Calculations on monoclinic MgLiCl2Br (010) (P21/m, #11) (d_slab = 11.3 Å) with hybrid DFT (HSE06) yield a surface energy of 0.20 J/m2. Calculations on As(Sn) in tetragonal SnTa3 (P4/mmm, #123) (site fraction 1/8) with r²SCAN+rVV10 yield a substitution energy of -0.14 eV.